## GaSb (gallium(III) antimonide) (space group F-43m), S_Sb at the Sb core of the 30° Shockley partial dislocation, Burgers vector 1/6⟨112⟩, line along ⟨110⟩, glide plane (111), core structure: glide set, with its core atoms paired along the line, one defect per 17.3 Å of line
HSE06 on r2SCAN geometries results
remark: not checked against measurements; includes the potential of a charged line, which depends on the cell; an electronic state is unsure
ε(+1/-1) − E_VBM,bulk at the core: 0.14 eV

## GaP (space group F-43m), interstitial Zn at the P core of the Lomer edge dislocation, Burgers vector 1/2⟨110⟩, line along ⟨110⟩, glide plane (001), core structure: 5/7 ring, one defect per 15.4 Å of line
r²SCAN results
remark: not checked against measurements; the crystal between the cell's cores is strongly sheared
ε(0/-2) − E_VBM,bulk at the core: 0.87 eV
Fermi level above the bulk VBM at which the defect in the bulk changes between charge states +2 and 0: 0.95 eV

## SiC (carborundum) (space group P6_3mc), interstitial N at the core of the basal 90° Shockley partial dislocation with Si core atoms, 4H polytype, Burgers vector 1/3⟨1-100⟩, line along ⟨11-20⟩, glide plane (0001), core structure: glide set, with the double-period reconstruction, one defect per 12.3 Å of line
r²SCAN results
remark: not checked against measurements
ε(+1/-1) − E_VBM,bulk at the core: 1.59 eV
Fermi level above the bulk VBM at which the defect in the bulk changes between charge states +3 and +1: 0.36 eV
Fermi level above the bulk VBM at which the defect in the bulk changes between charge states +1 and 0: 0.58 eV
Fermi level above the bulk VBM at which the defect in the bulk changes between charge states 0 and -1: 1.67 eV

## GaAs (space group F-43m), Ga on As's site at the Ga core of the perfect 60° dislocation, Burgers vector 1/2⟨110⟩, line along ⟨110⟩, glide plane (111), core structure: glide set, with a 5/7 ring and a single period, one defect per 16.0 Å of line
r²SCAN results
remark: not checked against measurements
Fermi level above the bulk VBM at which the defect in the bulk changes between charge states +1 and 0: 0.05 eV
Fermi level above the bulk VBM at which the defect in the bulk changes between charge states 0 and -1: 0.21 eV
Fermi level above the bulk VBM at which the defect in the bulk changes between charge states -1 and -2: 0.52 eV

## Si (space group Fd-3m), Cu on Si's site at the 90° Shockley partial, Burgers vector 1/6⟨112⟩, line along ⟨110⟩, glide plane (111), core structure: glide set, with the double-period reconstruction, one defect per 15.4 Å of line
r²SCAN results
remark: not checked against measurements
Fermi level above the bulk VBM at which the defect in the bulk changes between charge states +1 and 0: 0.09 eV
Fermi level above the bulk VBM at which the defect in the bulk changes between charge states 0 and -1: 0.30 eV
Fermi level above the bulk VBM at which the defect in the bulk changes between charge states -1 and -2: 0.74 eV